We ran r²SCAN on a Ga atom (bonded to 4 O; 2.36 Å from the defect) at interstitial H (charge +1; as a hydroxyl; nearest metals Ga at 2.4 Å, Ga at 2.6 Å, Ga at 2.6 Å, Ga at 2.8 Å and Ga at 3.4 Å) in amorphous gallium zinc oxide with an atomic Ga:Zn ratio of 5:1 (remark: such values missed their lab check; a learned potential made the glass; includes a lasting rearrangement of the glass) and found that its ⁷¹Ga quadrupolar coupling constant C_Q is -18.2 MHz and its EFG asymmetry parameter η is 0.69.
When the gas-phase reaction AlFI2 → AlFI + I is calculated with optB88-vdW//PBE0-D3(BJ) (remark: not checked against measurements), the reaction enthalpy ΔrH at T = 298 K is 304.7 kJ mol⁻¹.
We ran rev-vdW-DF2 on the reaction RuH2(PF3)4(g) + 1/4 (CH3)3CNH2(g) → Ru(s) + 4 PF3(g) + CH4(g) + 1/4 NH3(g) (remark: this method missed its lab check, putting depositions too far uphill) and found that its reaction energy from total electronic energies is 1.48 eV, its Gibbs free energy of reaction at 200 °C and 1 bar partial pressure of each gas is -1.65 eV, its Gibbs free energy of reaction at 300 °C and 1 bar partial pressure of each gas is -2.26 eV and its Gibbs free energy of reaction at 400 °C and 1 bar partial pressure of each gas is -2.86 eV.
We ran HSE06 (relaxed in HSE06) on interstitial oxygen in amorphous indium gallium zinc oxide (In:Ga:Zn = 1:3:6) (at a site where it rests at charge 0 as a peroxide ion, with O bonded to Ga at 1.92 Å, Zn at 2.13 Å, Zn at 2.19 Å, and O bonded to Zn at 2.08 Å, Ga at 2.08 Å, Fermi level at the conduction band minimum, against ½O2) (remark: a learned potential made the glass; not checked against measurements, and a related check on crystals missed; one site in one model; includes a lasting rearrangement of the glass) and found that its ΔEf (charge -2) is -1.66 eV.
We ran r2SCAN ΔSCF on HSE06 geometries on an O atom (bonded to 2 Si at 1.61 to 1.62 Å with an angle of 122°; 3.3 Å from the defect's centre; 0.5 Å into the amorphous SiO2 from the interface) at a Si dangling bond (backed by three Si, a centre of the Pb family) (charge 0; spin moment 1 μB; 2.2 Å into the Si from the interface) in a stack of SiO₂/Si(110) stack (structure 2) (remark: atoms' shifts narrowly missed their lab check; one small model of the interface; the mean of any spin-split line) and found that its O 1s chemical shift from the average binding energy in the bulk-like region of the amorphous SiO₂ in the absence of the defect is -1.08 eV.
We ran DD-PBE0 + transition-state theory with r2SCAN prefactors on interstitial hydrogen in amorphous indium gallium zinc oxide (In:Ga:Zn = 5:1:6) (sample-averaged value) (remark: a learned potential made the glass; the activation energy is too high, to judge by measurements) and found that its base-10 logarithm of the defect diffusivity in cm²/s at 100 °C, Fermi energy at the conduction band edge, with trapping at charge -1 is -15.9, its base-10 logarithm of the defect diffusivity in cm²/s at 200 °C, Fermi energy at the conduction band edge, with trapping at charge -1 is -12.9, its base-10 logarithm of the defect diffusivity in cm²/s at 300 °C, Fermi energy at the conduction band edge, with trapping at charge -1 is -10.9 and its base-10 logarithm of the defect diffusivity in cm²/s at 400 °C, Fermi energy at the conduction band edge, with trapping at charge -1 is -9.5.
When the etch step *Rh + *F → RhF(g) (the Rh is an adatom, and takes F from the terrace) on Rh(111) with 1.0 F per nm² on its terrace (0.99 nm² cell) is calculated with r2SCAN+rVV10 (remark: not checked against measurements; r2SCAN+rVV10's magnetism here may be an artefact), the E_rxn to the adsorbed product state is -0.11 eV and the energy of reaction forming the adsorbed product, lowest-energy structure found is -0.50 eV.
When an In atom (with a share of the trapped electrons; neighbours O at 2.15, 2.15, 2.22, 2.23 and 2.50 Å; nearest metal In at 2.98 Å; 2.0 Å from the defect) at an O vacancy holding one H (charge -1; as H on metal; the missing O was bonded to 2 Ga and 1 Zn; nearest metals In at 2.0 Å, In at 2.1 Å, In at 2.4 Å, Ga at 2.8 Å and Ga at 3.5 Å) in InGaZnO₄ in the amorphous phase is calculated with r²SCAN (remark: not checked against measurements; a learned potential made the glass; it may ionize in a larger cell; metals trap two of the electrons, and in HSE06 such forms are almost never as stable as charge +1; without the cell's charged background, about 0.2 eV higher per unit of positive charge; with the core hole its sign may differ), the initial-state ΔBE(In 1s) vs. the In mean in the defect-free film is 0.14 eV and the defect-induced initial-state shift in the In 1s binding energy of the same atom is 0.12 eV.
We ran r2SCAN-D4//ωB97X-D3(BJ) on gaseous TeO2Cl2 (name: dichlorodioxotellurium) (remark: this method's mean absolute error is over its lab check's limit) and found that its EA (adiabatic) is 3.58 eV.
We ran LAK on r2SCAN geometries on an O atom (bonded to 1 In and 2 Zn; 3.06 Å from the defect) at an O vacancy holding two H (charge +2; as one H on metal and a hydroxyl; the missing O was bonded to 1 In and 3 Zn; nearest metals Zn at 2.0 Å, Zn at 2.0 Å, In at 2.1 Å, Zn at 2.4 Å and Zn at 3.6 Å) in a-In–Ga–Zn–O with cation ratio In:Ga:Zn = 1:1:2 (remark: such values missed their lab check; a learned potential made the glass) and found that its ¹⁷O quadrupolar coupling constant C_Q is 4.41 MHz.
When the etch step (*O)3Si(OH) + HF(g) + NH3(g) → (*O)2SiF(OH) + *OH + NH3(g) (HF breaking the Si-O back bond, with NH3 as the proton's relay) on a-SiO₂ with 4.1 OH/nm² (initial Si site coordination: 4 O at 1.60/1.63/1.64/1.64 Å, A_cell = 1.45 nm²) is calculated with ωB97M-V//r2SCAN+rVV10 with a CCSD(T) cluster correction (remark: r2SCAN+rVV10 missed its lab check on barriers; a higher saddle may lie on the way; one patch of a glass that a learned potential made; one site of one small amorphous model; the saddle covers only a later part of the step; the surface is metastable, as it has a lower form), the Ea from the adsorbed state is 0.78 eV and the saddle-point energy relative to the separated reactants is -0.77 eV.
When interstitial O at the coincidence interface of C54 TiSi2(001) with two sheets of graphene (one solute atom per 0.59 nm², matched at 1:4 surface cells, rotated by 0.1°, graphene strained by -2.8% and -3.4%, with a the shortest axis and c the longest) is calculated with rev-vdW-DF2 (remark: the same calculation in r2SCAN missed its lab check; an idealized interface, with no sites tried inside the graphene), the Rice-Wang ΔW_sep per solute, solute retained on the cleaved TiSi₂ surface (< 0 embrittling) is -0.20 eV.
When a defect pair of a substitutional gallium atom and a substitutional gallium atom (GaSi–GaSi) in diamond cubic Si (space group Fd3̄m, no. 227) (charge -1, spin 1/2, about D3d symmetry, nucleus: Si with 4 Si at 2.34 to 2.36 Å, 3.88 Å from the atom with the most spin, mean of 12 alike) is calculated with r2SCAN on HSE06 geometries (remark: the isotropic part lacks core polarization), the isotropic hyperfine interaction with the ²⁹Si nucleus is 0.72 MHz and the ²⁹Si dipolar hyperfine coupling T (A∥ = a_iso + 2T) is 0.18 MHz.
We ran r2SCAN+rVV10 on an M-phase (P21/c) Hf₀.₅Zr₀.₅O₂ (1̄11) film with 5 layers of metal ions and vacuum on both sides (Hf and Zr planes interleaved one by one, -1.5% applied biaxial strain, both faces bare) (remark: not checked against measurements) and found that its layer-averaged cation Bader charge (cation layer 1, numbered from the side with the higher vacuum level) is 2.63 e, its layer-averaged cation Bader charge (cation layer 2, numbered from the side with the higher vacuum level) is 2.66 e, its layer-averaged cation Bader charge (cation layer 3, numbered from the side with the higher vacuum level) is 2.66 e, its layer-averaged cation Bader charge (cation layer 4, numbered from the side with the higher vacuum level) is 2.66 e and its layer-averaged cation Bader charge (cation layer 5, numbered from the side with the higher vacuum level) is 2.62 e.
We ran ωB97M-V//ωB97X-D3(BJ) on gaseous IF4 (name: iodine tetrafluoride) and found that its weight of I-centered 5p orbitals in the relaxed anion's excess-electron orbital is 66 %, its weight of F-centered 2p orbitals in the relaxed anion's excess-electron orbital is 32 % and its r.m.s. radius of the attached electron's orbital in the geometry-optimised anion is 1.6 Å.
We ran PBE0-D3(BJ)//ωB97X-D3(BJ) on gaseous Ru(CO)3(CNMe) (name: tricarbonyl(methyl isocyanide)ruthenium) (remark: not checked against measurements) and found that its ionisation energy (vertical) is 7.56 eV, its IE_ad is 6.66 eV, its EA_v is 0.83 eV, its EA (adiabatic) is 1.33 eV and its anion vertical detachment energy is 2.08 eV.